Within GAM, the barium radium palladium oxide BaRa3Pd2O6 (C2, no. 5) (remark: doubtful: the cell and its end members may not have kept one structure) is found to have an energy of mixing ΔE_mix (reference states: Ra2PdO3 and Ba2PdO3, both in space group Immm) of 1.804 meV per atom.